| crystal | method | remark | log10 of the rate constant in cm³ molecule⁻¹ s⁻¹ (100 °C, high-pressure limit) | log10 of the rate constant in cm³ molecule⁻¹ s⁻¹ (200 °C, high-pressure limit) | log10 of the rate constant in cm³ molecule⁻¹ s⁻¹ (300 °C, high-pressure limit) | log10 of the rate constant in cm³ molecule⁻¹ s⁻¹ (400 °C, high-pressure limit) |
|---|---|---|---|---|---|---|
| gas-phase formation of RuHCl3 and GeH3Cl from RuCl4 and GeH4 via ligand exchange | transition-state theory with Eckart tunneling on PBE0-D3(BJ)//ωB97X-D3(BJ) | not checked against measurements; a ground state's spin is unsure; spin-contaminated | -20.4 | -18.7 | -17.7 | -16.9 |
| protolytic elimination of HCl from SnClI3 + HI to form SnI4 in the gas phase | transition-state theory with Eckart tunneling on ωB97M-V//ωB97X-D3(BJ) | this method missed its lab check on rates | -26.1 | -23.5 | -21.7 | -20.4 |